First-principles data

Within r2SCAN+rVV10, trigonal Ba3Te2Se [P-3m1] (at 300 kelvin) is found to have a median MFP of heat-carrying phonons of 28 nm, a v_median of heat-carrying phonons of 1.6 km/s and a median relaxation time of heat-carrying phonons of 15 ps.
TiTa5Ir2 [P-4m2] was studied in PBEsol + spin-orbit coupling, where its T_c (μ* = 0.10) equals 0.15 K and its T_c (μ* = 0.16) equals 0.00 K.
Within HSE06 + spin-orbit coupling, monoclinic GeP7 [P2_1/c] is found to have an intrinsic S at 600 K of 138 uV/K and an intrinsic S at 900 K of 130 uV/K.
tetragonal triiron boride [I-4] (at 300 kelvin) was studied in r2SCAN (remark: metallic, and in good metals electrons carry most of the heat; the lattice part leaves out scattering by electrons, so may be too high), where its lattice thermal conductivity equals 10 W/mK, its phonon thermal conductivity of the isotopically pure crystal equals 10 W/mK, its polycrystalline lattice thermal conductivity (100 nm grain size) equals 6.6 W/mK, its lattice heat diffusivity equals 2.9 mm²/s, its C_V per unit volume equals 3.53 MJ/(m³ K) and its heat-capacity-weighted anharmonic phonon linewidth as a percentage of frequency equals 0.89.
Within r2SCAN, orthorhombic Mg2BN2Cl [Pbca] (at 300 kelvin) is found to have an a-axis lattice thermal conductivity of 2.3 W/mK, a lattice thermal conductivity κ_l in the b direction of 2.8 W/mK and a lattice thermal conductivity along [001] of 2.7 W/mK.
orthorhombic KCuZrSe3 [Cmcm] was studied in r2SCAN, where its static ε_r equals 73.4.
tetragonal Ba3Sn2 [P4_32_12] (at 600 kelvin) was studied in r2SCAN, where its lattice thermal conductivity equals 0.43 W/mK, its phonon thermal conductivity of the isotopically pure crystal equals 0.43 W/mK, its polycrystalline lattice thermal conductivity (100 nm grain size) equals 0.39 W/mK, its lattice heat diffusivity equals 0.42 mm²/s, its C_V per unit volume equals 1.03 MJ/(m³ K) and its heat-capacity-weighted anharmonic phonon linewidth as a percentage of frequency equals 4.8.
La3AgGeS7 [P63] was studied in r2SCAN, where its most intense Raman peak equals 360 cm⁻¹, its area fraction of the most intense Raman line in per cent equals 40, its Raman scattering efficiency S of the strongest mode equals 1100 ×10⁻⁹ per cm per sr, its sum of the scattering efficiencies of all Raman lines equals 2800 ×10⁻⁹ per cm per sr and its isotropic average of the electronic dielectric tensor equals 6.70.
rhombohedral Ba3In(BO3)3 [R-3] was studied in r2SCAN, where its vib. free energy (50 K) equals 84 meV/atom, its vib. free energy (100 K) equals 82 meV/atom, its vib. free energy (200 K) equals 71 meV/atom, its vib. free energy (298 K) equals 53 meV/atom, its vib. free energy (600 K) equals -34 meV/atom and its vib. free energy (1000 K) equals -201 meV/atom.
tetragonal ordered Mg0.5Zn0.5Se [P-4m2] was studied in r2SCAN, where its dE_g/dT at 300 K equals -0.66 meV/K, its zero-point motion correction to the bandgap equals -118 meV, its total bandgap shift (zero-point + thermal) at 300 K equals -253 meV, its E_g(300 K) − E_g(0 K) equals -135 meV and its isotropic average of the electronic dielectric tensor equals 5.20.
Electrons in Sr2HfS4 [Pbam] was studied in r2SCAN + spin-orbit coupling, where its Seebeck coefficient S at T = 900 K and doping concentration 1e+18 cm⁻³ equals -662 uV/K, its Seebeck coefficient S at T = 900 K and doping concentration 1e+19 cm⁻³ equals -464 uV/K, its Seebeck coefficient S at T = 900 K and doping concentration 1e+20 cm⁻³ equals -271 uV/K and its Seebeck coefficient S at T = 900 K and doping concentration 1e+21 cm⁻³ equals -94 uV/K.
Within r2SCAN, Pt4SeS3 [P-4m2] is found to have an isotropic average of the electronic dielectric tensor of 13.19.